First-principles data

When the (0 1 0) face of Al₃PAsSb (#44) (4.1 Å film) is calculated with PBE+D3(BJ), the calculated minimum direct band gap is 1.398 eV.

When neutral antisite P on the Ga sublattice (site 5 of 5) in Ga₅PAs₄ (#8) (30-atom cell) is calculated with DFT (PBE) (remark: doubtful), the total spin magnetic moment of the cell is 0.222 Bohr magnetons and the largest atomic spin magnetic moment is 0.028 Bohr magnetons.

We ran DFT (PBEsol) on AgNa₃I₄ (#215) and found that its E_mix (ref. AgI and NaI, both F4̄3m) is 6.966 meV per atom.

We ran optB88-vdW on a Cd dopant on an In site in L12 InPt₃ (1 in 8) (remark: doubtful: it includes the strain energy of another functional's geometry) and found that its substitutional energy is 0.69 eV.

We ran DFT (PBE) on the (1 1 0) face of Sn₄Cu (#68) (5.6 Å film) and found that its E_surf is 0.34 J/m².

When Mn2FeCo3P3 (Amm2) is calculated with DFT (r2SCAN) (remark: doubtful: it includes the strain energy of another functional's geometry), the E_form is -0.57 eV/atom.

We ran SCAN on GeSb₂S₄ (#160) and found that its calculated widest band gap in the vicinity of the Fermi level is 0.230 eV and its calculated HOMO-LUMO energy gap ΔEHL is 0.230 eV.

We ran PET-OMat-S (machine-learned potential) on GaSc3N4 (Pm) and found that its average volume per atom is 13.1 Å3/atom.